Computed values

Formula & Space group & Theory & Result \\
\hline
Sc5Rh4Ag & P4/mmm, No. 123 & r²SCAN & imaginary part of the interband dielectric function at 3 eV 6.7; imaginary part of the interband dielectric function at 5 eV 11 \\
NbSe5 & Cmcm & r²SCAN+rVV10 & imaginary part of the interband dielectric function at 0.5 eV 36; imaginary part of the interband dielectric function at 0.75 eV 28; imaginary part of the interband dielectric function at 1 eV 16; imaginary part of the interband dielectric function at 1.25 eV 12; imaginary part of the interband dielectric function at 1.5 eV 12; imaginary part of the interband dielectric function at 2 eV 7.0 \\
Hf3C2S & P63/mmc, No. 194 & r²SCAN & imaginary part of the interband dielectric function at 0.5 eV 43; imaginary part of the interband dielectric function at 0.75 eV 44; imaginary part of the interband dielectric function at 1 eV 31; imaginary part of the interband dielectric function at 1.25 eV 22; imaginary part of the interband dielectric function at 1.5 eV 21; imaginary part of the interband dielectric function at 2 eV 16 \\
La2RhPt4Sn3 & P-4m2, No. 115 & r²SCAN & imaginary part of the interband dielectric function at 0.5 eV 85; imaginary part of the interband dielectric function at 0.75 eV 49; imaginary part of the interband dielectric function at 1 eV 35; imaginary part of the interband dielectric function at 1.25 eV 26; imaginary part of the interband dielectric function at 1.5 eV 22; imaginary part of the interband dielectric function at 2 eV 15 \\
CuAu & Pmma, No. 51 & r²SCAN & imaginary part of the interband dielectric function at 0.5 eV 62; imaginary part of the interband dielectric function at 0.75 eV 26; imaginary part of the interband dielectric function at 1 eV 11; imaginary part of the interband dielectric function at 1.25 eV 5.1; imaginary part of the interband dielectric function at 1.5 eV 3.3; imaginary part of the interband dielectric function at 2 eV 8.1 \\
Ag2PS5 & Cm, No. 8 & r²SCAN+rVV10 & imaginary part of the interband dielectric function at 0.5 eV 3.5; imaginary part of the interband dielectric function at 0.75 eV 4.3; imaginary part of the interband dielectric function at 1 eV 2.7; imaginary part of the interband dielectric function at 1.25 eV 2.9; imaginary part of the interband dielectric function at 1.5 eV 3.7; imaginary part of the interband dielectric function at 2 eV 1.9 \\
LaRuGa6 & P4/mmm, No. 123 & r²SCAN & imaginary part of the interband dielectric function at 0.5 eV 80; imaginary part of the interband dielectric function at 0.75 eV 62; imaginary part of the interband dielectric function at 1 eV 37; imaginary part of the interband dielectric function at 1.25 eV 24; imaginary part of the interband dielectric function at 1.5 eV 20; imaginary part of the interband dielectric function at 2 eV 17 \\
YAuZn & P63/mmc & r²SCAN & imaginary part of the interband dielectric function at 0.5 eV 44; imaginary part of the interband dielectric function at 0.75 eV 50; imaginary part of the interband dielectric function at 1 eV 38; imaginary part of the interband dielectric function at 1.25 eV 20; imaginary part of the interband dielectric function at 1.5 eV 14; imaginary part of the interband dielectric function at 2 eV 11 \\
Sc3Ru2PdIn3 & P-62m, No. 189 & r²SCAN & imaginary part of the interband dielectric function at 3 eV 15; imaginary part of the interband dielectric function at 5 eV 6.9 \\
Hf3S4 & Cmmm & r²SCAN & imaginary part of the interband dielectric function at 0.5 eV 12; imaginary part of the interband dielectric function at 0.75 eV 11; imaginary part of the interband dielectric function at 1 eV 21; imaginary part of the interband dielectric function at 1.25 eV 34; imaginary part of the interband dielectric function at 1.5 eV 14; imaginary part of the interband dielectric function at 2 eV 5.9 \\
Zr2Pd2In & P42/mnm, No. 136 & r²SCAN & imaginary part of the interband dielectric function at 0.5 eV 53; imaginary part of the interband dielectric function at 0.75 eV 38; imaginary part of the interband dielectric function at 1 eV 35; imaginary part of the interband dielectric function at 1.25 eV 33; imaginary part of the interband dielectric function at 1.5 eV 27; imaginary part of the interband dielectric function at 2 eV 25 \\
ZrIn3 & I4/mmm & r²SCAN & imaginary part of the interband dielectric function at 3 eV 21; imaginary part of the interband dielectric function at 5 eV 9.7 \\
SrEuAu2Sb2 & P-3m1, No. 164 & r²SCAN+rVV10 & imaginary part of the interband dielectric function at 0.5 eV 17; imaginary part of the interband dielectric function at 0.75 eV 17; imaginary part of the interband dielectric function at 1 eV 11; imaginary part of the interband dielectric function at 1.25 eV 8.1; imaginary part of the interband dielectric function at 1.5 eV 7.0; imaginary part of the interband dielectric function at 2 eV 23 \\
La2Ir3Al9 & Cmcm, No. 63 & r²SCAN & imaginary part of the interband dielectric function at 0.5 eV 37; imaginary part of the interband dielectric function at 0.75 eV 24; imaginary part of the interband dielectric function at 1 eV 9.7; imaginary part of the interband dielectric function at 1.25 eV 6.4; imaginary part of the interband dielectric function at 1.5 eV 12; imaginary part of the interband dielectric function at 2 eV 18 \\
BaAl2 & P6/mmm, No. 191 & r²SCAN & imaginary part of the interband dielectric function at 0.5 eV 30; imaginary part of the interband dielectric function at 0.75 eV 23; imaginary part of the interband dielectric function at 1 eV 28; imaginary part of the interband dielectric function at 1.25 eV 17; imaginary part of the interband dielectric function at 1.5 eV 11; imaginary part of the interband dielectric function at 2 eV 4.4 \\
LaNiCu & Pmma, No. 51 & r²SCAN & imaginary part of the interband dielectric function at 0.5 eV 66; imaginary part of the interband dielectric function at 0.75 eV 47; imaginary part of the interband dielectric function at 1 eV 28; imaginary part of the interband dielectric function at 1.25 eV 26; imaginary part of the interband dielectric function at 1.5 eV 28; imaginary part of the interband dielectric function at 2 eV 19 \\
Sc2Pd2Zn3 & C2/m, No. 12 & r²SCAN & imaginary part of the interband dielectric function at 0.5 eV 80; imaginary part of the interband dielectric function at 0.75 eV 52; imaginary part of the interband dielectric function at 1 eV 38; imaginary part of the interband dielectric function at 1.25 eV 30; imaginary part of the interband dielectric function at 1.5 eV 20; imaginary part of the interband dielectric function at 2 eV 14 \\
SrCuAu4Al2 & R-3m, No. 166 & r²SCAN & imaginary part of the interband dielectric function at 3 eV 6.9; imaginary part of the interband dielectric function at 5 eV 4.1 \\
PtCu2 & I41/amd, No. 141 & r²SCAN & imaginary part of the interband dielectric function at 0.5 eV 54; imaginary part of the interband dielectric function at 0.75 eV 59; imaginary part of the interband dielectric function at 1 eV 58; imaginary part of the interband dielectric function at 1.25 eV 39; imaginary part of the interband dielectric function at 1.5 eV 31; imaginary part of the interband dielectric function at 2 eV 19 \\
La5Pt6 & Cmmm, No. 65 & r²SCAN & imaginary part of the interband dielectric function at 3 eV 15; imaginary part of the interband dielectric function at 5 eV 8.6 \\
Zr2Zn3Ga3 & Pmmm, No. 47 & r²SCAN & imaginary part of the interband dielectric function at 3 eV 22; imaginary part of the interband dielectric function at 5 eV 12 \\
Sc4SnC2As & P-6m2, No. 187 & r²SCAN & imaginary part of the interband dielectric function at 0.5 eV 2.5; imaginary part of the interband dielectric function at 0.75 eV 2.5; imaginary part of the interband dielectric function at 1 eV 6.6; imaginary part of the interband dielectric function at 1.25 eV 13; imaginary part of the interband dielectric function at 1.5 eV 19; imaginary part of the interband dielectric function at 2 eV 18 \\
La2Ni2Pd & P4/mbm, No. 127 & r²SCAN & imaginary part of the interband dielectric function at 0.5 eV 85; imaginary part of the interband dielectric function at 0.75 eV 45; imaginary part of the interband dielectric function at 1 eV 34; imaginary part of the interband dielectric function at 1.25 eV 27; imaginary part of the interband dielectric function at 1.5 eV 25; imaginary part of the interband dielectric function at 2 eV 21 \\
SrCaLa2Pt & P4/mmm & r²SCAN & imaginary part of the interband dielectric function at 3 eV 6.5; imaginary part of the interband dielectric function at 5 eV 4.3 \\